When an AB-type thermal ALD process for Ni2Al3 (A = CpNi(η³-allyl), B = Al(C2H5)3) on Ni2Al3(10-11) with Al termination (doses: 10 Pa for 2 s then 100 Pa for 10 s, with 5 s purges) is calculated with a mean-field microkinetic model on RPBE//rev-vdW-DF2 (worse than guessing on published processes) (remark: this model missed its lab check; growth from the precursor alone may be false; the model has no sink for the precursor's carbon, so any that stays limits growth; no growth of Ni2Al3, with solid C favoured; that may be false, as this functional puts deposition too far uphill; the co-reactant alone keeps depositing its own metal), the net Al gain per ALD cycle at a substrate temperature of 200 °C is 0.00 atoms/nm², the net Ni gain per ALD cycle at a substrate temperature of 200 °C is 0.00 atoms/nm², the net Al gain per ALD cycle at a substrate temperature of 400 °C is 0.00 atoms/nm² and the net Ni gain per ALD cycle at a substrate temperature of 400 °C is 0.0073 atoms/nm². We ran PBEsol on HSE06 geometries on Hf on Al's site next to S on N's site in wurtzite AlN (P63mc) (charge 0, spin 1, about C3v symmetry, nucleus: Hf with 4 N at 2.10 to 2.45 Å and 1 S at 2.40 Å, part of the defect and with the most spin) (remark: hardly checked against measurements for such a metal; the orbital term is left out, and may be large; the isotropic part lacks core polarization) and found that its Hf-177 isotropic HFCC is -20.6 MHz and its axial part (A∥ − A_iso)/2 of the ¹⁷⁷Hf hyperfine tensor is 4.35 MHz.